Calculated properties

r²SCAN-D4/SMD//B3LYP-D4 with no outer waters gives the aqueous conversion of [Ni(NH2OH)(OH)(H2O)4]⁺ (octahedral, triplet, ligand bound by 1 amine N, protonated at O on N) to [Ni(NH2O)(H2O)5]⁺ (octahedral, triplet, ligand bound by 1 amine N) (balanced by liquid water; ligand, in any protonation state: hydroxylamine) (remark: not checked against measurements) a ΔG°(25 °C) of 22.1 kJ mol⁻¹. PBE0-D3(BJ)/SMD//B3LYP-D4 with no outer waters gives the aqueous conversion of [Zr(C7H5O2)(OH)3(H2O)2] (distorted octahedral, singlet, ligand bound by 1 carboxyl O) to [Zr(C7H5O2)(OH)3(H2O)3] (capped octahedral, singlet, ligand bound by 1 carboxyl O) (balanced by liquid water; ligand, in any protonation state: benzoate) (remark: not checked against measurements) a ΔG°(25 °C) of 37.2 kJ mol⁻¹. r²SCAN-D4/SMD//B3LYP-D4 with no outer waters gives the aqueous conversion of [Ir(C2H7NO)(H2O)4]³⁺ (octahedral, singlet, ligand bound by 1 alcohol OH and 1 amine N, protonated at coordinated alcohol O) to [Ir(C2H7NO)(H2O)5]³⁺ (octahedral, singlet, ligand bound by 1 amine N, protonated at alcohol O) (balanced by liquid water; ligand, in any protonation state: ethanolamine) (remark: not checked against measurements) a ΔG°(25 °C) of 12.3 kJ mol⁻¹. r²SCAN-D4/SMD//B3LYP-D4 with no outer waters gives the aqueous conversion of [V(C2H4O2)(OH)(H2O)4]²⁺ (octahedral, triplet, ligand bound by 1 carboxyl O, protonated at carboxyl O) to [V(C2H3O2)(H2O)5]²⁺ (octahedral, triplet, ligand bound by 1 carboxyl O) (balanced by liquid water; ligand, in any protonation state: acetate) (remark: not checked against measurements) a ΔG°(25 °C) of 9.6 kJ mol⁻¹. ωB97M-V/SMD//B3LYP-D4 with 12 explicit outer waters and a learned potential's vibrations gives the aqueous conversion of [Mn(C6H4O2)(OH)(H2O)3]⁻ (octahedral, sextet, ligand bound by 2 phenolic O) to [Mn(C6H4O2)(OH)(H2O)2]⁻ (trigonal bipyramidal, sextet, ligand bound by 2 phenolic O) (balanced by liquid water; ligand, in any protonation state: catecholate) (remark: not checked against measurements; unsure by about 10 kJ/mol) a ΔG°(25 °C) of 10.0 kJ mol⁻¹. ωB97M-V/SMD//B3LYP-D4 with 12 explicit outer waters and a learned potential's vibrations predicts that the aqueous conversion of [Al(C9H6NO)(H2O)4]²⁺ (octahedral, singlet, ligand bound by 1 phenolic O and 1 ring N) to [Al(C9H7NO)(OH)(H2O)4]²⁺ (octahedral, singlet, ligand bound by 1 phenolic O, protonated at ring N) (balanced by liquid water; ligand, in any protonation state: 8-hydroxyquinolinate) (remark: not checked against measurements; unsure by about 10 kJ/mol) has a ΔG°(25 °C) of 11.0 kJ mol⁻¹. LC-ωPBE-D3(BJ)/SMD//B3LYP-D4 with no outer waters gives the aqueous conversion of [WO2(C6H4NO2)(OH)2]⁻ (distorted octahedral, singlet, ligand bound by 1 carboxyl O and 1 ring N) to [WO3(C6H4NO2)]⁻ (trigonal bipyramidal, singlet, ligand bound by 1 carboxyl O and 1 ring N) (balanced by liquid water; ligand, in any protonation state: picolinate) (remark: not checked against measurements) a ΔG°(25 °C) of 14.2 kJ mol⁻¹. PBE0-D3(BJ)/SMD//B3LYP-D4 with no outer waters predicts that the aqueous conversion of [Ni(C2H3O2)3(H2O)3]⁻ (octahedral, triplet, ligand bound by 3 carboxyl O) to [Ni(C2H3O2)3(H2O)2]⁻ (octahedral, triplet, ligand bound by 4 carboxyl O) (balanced by liquid water; ligand, in any protonation state: acetate) (remark: not checked against measurements) has a ΔG°(25 °C) of -0.8 kJ mol⁻¹. LC-ωPBE-D3(BJ)/SMD//B3LYP-D4 with no outer waters predicts that the aqueous conversion of [Cr(C2HO4)(H2O)4]²⁺ (octahedral, quartet, ligand bound by 2 carboxyl O, protonated at carboxyl O) to [Cr(C2HO4)(H2O)5]²⁺ (octahedral, quartet, ligand bound by 1 carboxyl O, protonated at carboxyl O) (balanced by liquid water; ligand, in any protonation state: oxalate) (remark: not checked against measurements) has a ΔG°(25 °C) of 0.1 kJ mol⁻¹. ωB97M-V/SMD//B3LYP-D4 with no outer waters predicts that the aqueous conversion of [Ce(C8H4O4)(H2O)8]⁺ (tricapped trigonal prismatic, doublet, ligand bound by 1 carboxyl O) to [Ce(C8H4O4)(H2O)6]⁺ (square antiprismatic, doublet, ligand bound by 2 carboxyl O) (balanced by liquid water; ligand, in any protonation state: phthalate) (remark: not checked against measurements) has a ΔG°(25 °C) of -14.8 kJ mol⁻¹. ωB97M-V/SMD//B3LYP-D4 with 12 explicit outer waters and a learned potential's vibrations predicts that the aqueous conversion of [MoO2(C2HO4)(C2H2O4)(C2O4)]⁻ (octahedral, singlet, ligand bound by 4 carboxyl O, protonated at carboxyl O ×3) to [MoO2(C2HO4)3]⁻ (octahedral, singlet, ligand bound by 4 carboxyl O, protonated at carboxyl O ×3) (balanced by liquid water; ligand, in any protonation state: oxalate) (remark: not checked against measurements; unsure by about 10 kJ/mol) has a ΔG°(25 °C) of 11.0 kJ mol⁻¹. ωB97M-V/SMD//B3LYP-D4 with no outer waters predicts that the aqueous conversion of [Cu(NH3)(H2O)5]³⁺ (octahedral, triplet) to [Cu(NH3)(H2O)5]³⁺ (octahedral, singlet) (remark: not checked against measurements) has a ΔG°(25 °C) of 51.8 kJ mol⁻¹. LC-ωPBE-D3(BJ)/SMD//B3LYP-D4 with no outer waters gives the aqueous conversion of [Ce(NO2)(H2O)7]²⁺ (distorted capped square antiprismatic, doublet, ligand bound by 2 O) to [Ce(NO2)(H2O)8]²⁺ (capped square antiprismatic, doublet, ligand bound by 1 O) (balanced by liquid water; ligand, in any protonation state: nitrite) (remark: not checked against measurements) a ΔG°(25 °C) of 20.6 kJ mol⁻¹. r²SCAN-D4/SMD//B3LYP-D4 with no outer waters gives the aqueous conversion of [WO(C6H4O2)2(OH)]⁻ (distorted octahedral, singlet, ligand bound by 4 phenolic O) to [WO2(C6H4O2)(C6H5O2)(H2O)]⁻ (octahedral, singlet, ligand bound by 3 phenolic O, protonated at phenolic O) (balanced by liquid water; ligand, in any protonation state: catecholate) (remark: not checked against measurements) a ΔG°(25 °C) of 20.2 kJ mol⁻¹. ωB97M-V/SMD//B3LYP-D4 with 12 explicit outer waters and a learned potential's vibrations gives the aqueous conversion of [Fe(NO3)(OH)(H2O)4] (octahedral, quintet, ligand bound by 1 O) to [Fe(NO3)(OH)(H2O)3] (octahedral, quintet, ligand bound by 2 O) (balanced by liquid water; ligand, in any protonation state: nitrate) (remark: not checked against measurements; unsure by about 10 kJ/mol) a ΔG°(25 °C) of 4.0 kJ mol⁻¹. ωB97M-V/SMD//B3LYP-D4 with no outer waters predicts that the aqueous conversion of [Pb(C2H7NO)2(H2O)]²⁺ (roughly square pyramidal, singlet, ligand bound by 2 alcohol OH and 2 amine N, protonated at coordinated alcohol O ×2) to [Pb(C2H7NO)2]²⁺ (seesaw, singlet, ligand bound by 2 alcohol OH and 2 amine N, protonated at coordinated alcohol O ×2) (balanced by liquid water; ligand, in any protonation state: ethanolamine) (remark: not checked against measurements) has a ΔG°(25 °C) of -4.2 kJ mol⁻¹. r²SCAN-D4/SMD//B3LYP-D4 with no outer waters predicts that the aqueous conversion of [TeF3(OH)] (seesaw, singlet) to [TeF3(OH)(H2O)] (square pyramidal, singlet) (balanced by liquid water) (remark: not checked against measurements) has a ΔG°(25 °C) of -0.5 kJ mol⁻¹. r²SCAN-D4/SMD//B3LYP-D4 with no outer waters gives the aqueous conversion of [Bi(H3SiO4)(OH)(H2O)5]⁺ (distorted pentagonal bipyramidal, singlet, ligand bound by 1 O, protonated at O ×3) to [Bi(H3SiO4)(OH)(H2O)4]⁺ (pentagonal pyramidal, singlet, ligand bound by 1 O, protonated at O ×3) (balanced by liquid water; ligand, in any protonation state: silicate) (remark: not checked against measurements) a ΔG°(25 °C) of -11.0 kJ mol⁻¹. r²SCAN-D4/SMD//B3LYP-D4 with no outer waters predicts that the aqueous conversion of [Ca(C6H4O2)(OH)(H2O)5]⁻ (distorted dodecahedral, singlet, ligand bound by 2 phenolic O) to [Ca(C6H4O2)(OH)(H2O)5]⁻ (pentagonal bipyramidal, singlet, ligand bound by 1 phenolic O) (ligand, in any protonation state: catecholate) (remark: not checked against measurements) has a ΔG°(25 °C) of -1.9 kJ mol⁻¹. r²SCAN-D4/SMD//B3LYP-D4 with no outer waters predicts that the aqueous conversion of [Pb(C2O4)(OH)(H2O)]⁻ (distorted seesaw, singlet, ligand bound by 2 carboxyl O) to [Pb(C2O4)(OH)]⁻ (trigonal pyramidal, singlet, ligand bound by 2 carboxyl O) (balanced by liquid water; ligand, in any protonation state: oxalate) (remark: not checked against measurements) has a ΔG°(25 °C) of -5.8 kJ mol⁻¹. LC-ωPBE-D3(BJ)/SMD//B3LYP-D4 with no outer waters predicts that the aqueous conversion of [Ti(C6H4O2)(H2O)4]⁺ (octahedral, doublet, ligand bound by 2 phenolic O) to [Ti(C6H5O2)(OH)(H2O)3]⁺ (octahedral, doublet, ligand bound by 1 phenolic O and 1 phenolic OH, protonated at coordinated phenolic O) (balanced by liquid water; ligand, in any protonation state: catecholate) (remark: not checked against measurements) has a ΔG°(25 °C) of 6.7 kJ mol⁻¹. ωB97M-V/SMD//B3LYP-D4 with no outer waters gives the aqueous conversion of [Ce(C2H5O7P2)(H2O)6] (dodecahedral, doublet, ligand bound by 2 phosphoryl O, protonated at alcohol O and phosphoryl O) to [Ce(C2H5O7P2)(H2O)5] (capped trigonal prismatic, doublet, ligand bound by 2 phosphoryl O, protonated at alcohol O and phosphoryl O) (balanced by liquid water; ligand, in any protonation state: 1-hydroxyethane-1,1-diphosphonate) (remark: not checked against measurements) a ΔG°(25 °C) of 2.8 kJ mol⁻¹. r²SCAN-D4/SMD//B3LYP-D4 with no outer waters gives the aqueous conversion of [Hf(C2H4NO2)(OH)2(H2O)3]⁺ (pentagonal bipyramidal, singlet, ligand bound by 1 amine N and 1 carboxyl O) to [Hf(C2H5NO2)(OH)3(H2O)2]⁺ (octahedral, singlet, ligand bound by 1 carboxyl O, protonated at amine N) (balanced by liquid water; ligand, in any protonation state: glycinate) (remark: not checked against measurements) a ΔG°(25 °C) of -2.7 kJ mol⁻¹. PBE0-D3(BJ)/SMD//B3LYP-D4 with no outer waters predicts that the aqueous conversion of [Cd(C6H4O2)(OH)(H2O)]⁻ (roughly tetrahedral, singlet, ligand bound by 2 phenolic O) to [Cd(C6H4O2)(OH)]⁻ (trigonal planar, singlet, ligand bound by 2 phenolic O) (balanced by liquid water; ligand, in any protonation state: catecholate) (remark: not checked against measurements) has a ΔG°(25 °C) of -3.2 kJ mol⁻¹.